First-principles data

La₂Zn₂SbAsO₂ [P2/m]
functional: HSEsol
V/N: 20.2 Å3/atom

Cs₂Sr₂W₃O₁₂ [P2₁3], no spin
functional: r²SCAN
V/N: 22.5 Å3/atom